First-principles data

Crystal & Symmetry & Case & Theory & Remark & net spin magnetic moment per cell [μB] & Largest local magnetic moment (spin contribution) [μB] \\
\hline
LaYO3 & No. 1 & H_i^0 defect, 30-atom simulation cell & r2SCAN & - & 1 & 0.046 \\
Mg2AlNbO6 & No. 146 & V_Al^0 defect, 40-atom simulation cell & LDA & - & 3 & 0.326 \\
Sr2ZrTiO6 & I4/m & N substituting for O (6-fold site), 4.17% N & r2SCAN & - & 1.001 & 0.494 \\
LiMnF3 & No. 148 & Pb_Li defect, 1 in every 8 substituted & PBEsol+U & - & 1 & 4.657 \\
α-PbO2-type GeO2 & No. 60 & Ag_Ge defect, 25% Ag-doped & rVV10 & doubtful: the moment doesn't fit the electron count, so bands are partly filled on this k-mesh & 0.874 & 0.298 \\
willemite-II Si3N4 & - & N_i^0 defect, 28-atom simulation cell & PBE & - & 1 & 0.181 \\
MoS2 & - & I substituting for S in a sheet, 7.14% I & WC & - & 1 & 0.275 \\
TiSiO4 & F-43m & Al substituting for Si, 1 in 4 & r2SCAN & - & 1 & 0.097 \\